## H-terminated Si(100)-(2×1) (one H per dimer atom), band of the skeletal bend at CH bonded to two C and Ru (mixed with the skeletal bend at Ru bonded to five C and two Si; bend of CH bonded to two C and Ru; the higher in wavenumber of 2 such; one mode per cell) at the reacting site after the step Si-H* + Ru(EtCp)(dmpd) → Si-Ru(EtCp)* + Hdmpd (dmpd = 2,4-dimethylpentadienyl), cell area 1.2 nm²
r2SCAN+rVV10 results
remark: the product may have lower forms
vibrational frequency in the harmonic approximation: 831 1/cm

## α-cristobalite SiO2(101) with a single-silanol density of 4.9 nm⁻², band of the antisymmetric C-H stretch of CH3 bonded to Si (4 modes per cell) at the reacting site after the step O-H* + SiMe3(OEt) → O-SiMe2(OEt)* + CH4, cell area 1.6 nm²
r2SCAN+rVV10 results
remark: such values missed their lab check in r2SCAN+rVV10; the product may have lower forms
harmonic freq. (intensity-weighted avg.): 3101 1/cm
Morse estimate of the anharmonic vibrational wave number: 2975 1/cm
harmonic vibrational frequency upon H-to-D isotopic substitution: 2294 1/cm